Simulation summary

crystal; system; theory; remark; result
Mo–O scission by 2 HF(aq) in the MoO₂(OH)-OMoO₂OH cluster representing MoO₃; 3 additional explicit water molecules, 1 M preassociated etchant, incoming ligand binds to the metal first; LC-ωPBE-D3(BJ)/SMD//B3LYP-D4; "this method missed its lab check; includes the metal's uptake of water; the metal may hold too few waters; forms with a further bridge, which can be much lower, were left out"; "Gibbs energy change ΔG for forming the prereaction complex from the separated reactants at 25 °C 11.9 kJ/mol; ΔG of TS1 for Mo-F bond formation at 25 °C with respect to the separate reactants 23.0 kJ/mol; ΔG(INT1) at 25 °C relative to separated reactants (scissile bond intact, incoming non-water ligand coordinated to the metal) -9.7 kJ/mol; G(TS3, Mo-O breaking) − ΣG(isolated reactants) at 25 °C 4.2 kJ/mol"
scission of Zr(C₂H₅)Br₃* into ZrBr₃* and C₂H₅* on Al-terminated ZrAl₃ (110) in the D0₂₃ (ZrAl3-type) structure; -; rev-vdW-DF2; this method missed its lab check; activation barrier relative to the adsorbed reactant 0.56 eV